DFT results

wurtzite GaN (P63mc), tin–fluorine defect pair (Sn_Ga–F_i), charge 0, atom: Sn with 1 F at 2.04 Å and 4 N at 2.06 to 2.10 Å, part of the defect by r²SCAN => QTAIM atomic charge of Sn in the ground state 2.11 e
gaseous tin tetrafluoride (SnF4), Sn atom (bonded to 4 F), isolated molecule by r2SCAN on r2SCAN+rVV10 geometries => atoms-in-molecules (AIM) charge on Sn in the ground state 2.66 e, final-state partial charge on Sn from Bader analysis, including the charge of the core hole 3.08 e
β-Ga2O3, tin–vacancy defect pair (Sn_Ga–V_O), charge +1, on the O site with 3 Ga at 1.84 to 1.94 Å and the Ga site with 4 O at 1.84 to 1.87 Å, atom: Sn with 3 O at 2.05 to 2.08 Å, part of the defect by r²SCAN => QTAIM atomic charge of Sn in the ground state 1.42 e
bixbyite Y2O3, tin incorporated on the yttrium sublattice, charge -1, on the Y site with 6 O at 2.28 Å, atom: Sn with 6 O at 2.37 to 2.55 Å, part of the defect by r²SCAN => QTAIM atomic charge of Sn in the ground state 1.39 e
bixbyite In2O3 (Ia-3), tin–fluorine defect pair (Sn_In–F_i), charge 0, on the In site with 6 O at 2.18 Å, atom: Sn with 6 O at 2.01 to 2.11 Å, part of the defect by r²SCAN => QTAIM atomic charge of Sn in the ground state 2.49 e
one Sn atom on suspended single-layer 1T-HfS2 with a closest-spaced pair of V_S, one per face, where it lands by r2SCAN+rVV10 => Bader charge on the Sn atom -0.41 e, distance of closest approach between Sn and Hf atoms 3.04 Å
Mo(110) slab with a p(2×1) array of O adatoms in threefold-coordinated hollows (½ monolayer), Sn atom (bonded to 4 N, and to 2 O of the surface) of intact adsorbed Sn(NMe2)4, coverage 0.89 per nm² by r2SCAN on r2SCAN+rVV10 geometries => atoms-in-molecules (AIM) charge on Sn in the ground state 2.21 e, final-state partial charge on Sn from Bader analysis, including the charge of the core hole 2.33 e, adsorbate's uptake of Bader electrons in response to core ionisation (overstates the charge transfer) 0.70
Ni1 Si1 (Pnma), interstitial tin diffusion, axes b < a < c by r²SCAN => QTAIM charge of Sn in the ground-state configuration 0.51 e, Sn magnetic moment in the lowest-energy configuration 0.0 μ_B, defect relaxation volume in the ground state 28.5 Å^3, minimum Sn-Ni distance in the ground state 2.45 Å, minimum Sn-Si distance in the ground state 2.54 Å
one Sn atom on free-standing monolayer 1H-MoS2 with O in place of one S of the upper face, where it lands from above by r2SCAN+rVV10 => Bader charge on the Sn atom 0.59 e, local magnetic moment on the Sn atom from Hirshfeld partitioning 1.04 μ_B, total spin magnetic moment 2 μ_B, distance of closest approach between Sn and O atoms 2.19 Å
wurtzite ZnO, tin–vacancy defect pair (Sn_Zn–V_Zn), charge 0, atom: Sn with 5 O at 1.93 to 2.26 Å, part of the defect by r²SCAN => QTAIM atomic charge of Sn in the ground state 2.38 e
alpha-quartz SiO2, tin–copper defect pair (Sn_Si–Cu_i), charge +1, atom: Sn with 4 O at 1.89 to 1.99 Å, part of the defect by r²SCAN => QTAIM atomic charge of Sn in the ground state 2.54 e
CoSi2 (Fm-3m), Sn migration by the vacancy mechanism, on Si's site, paired with a vacancy of Si by r²SCAN (remark: a structure wasn't relaxed in its final electronic state) => Q_B(Sn, TS) from Bader charge analysis 0.40 e, Sn magnetic moment at the saddle point 0.0 μ_B, relaxation volume ΔV_rel at the transition state 2.3 Å^3, nearest tin-cobalt distance at the transition state 2.47 Å, nearest tin-silicon distance at the transition state 2.66 Å